Calculated properties

| formula | case | functional | remark | Gibbs energy of the reactant complex relative to the separated reactants (25 °C) [kJ/mol] | Gibbs energy of the first transition state relative to the separated reactants (Si-O forms and H transfer, 25 °C) [kJ/mol] | Gibbs energy of the intermediate relative to the separated reactants (adduct, 25 °C) [kJ/mol] | Gibbs energy of the second transition state relative to the separated reactants (Si-N breaks and H transfer, 25 °C) [kJ/mol] | Gibbs energy of the product complex relative to the separated reactants (25 °C) [kJ/mol] |
|---|---|---|---|---|---|---|---|---|
| the aqueous cleavage of the Si-N bond of Si(OH)3-N(SiH3)2 (a cluster model of silicon nitride) by OH⁻ | 3 further explicit waters, etchant at 1 mol/L, associative path | LC-ωPBE-D3(BJ)/SMD//B3LYP-D4 | this method missed its lab check | -13.9 | 51.5 | 22.2 | 64.6 | -28.8 |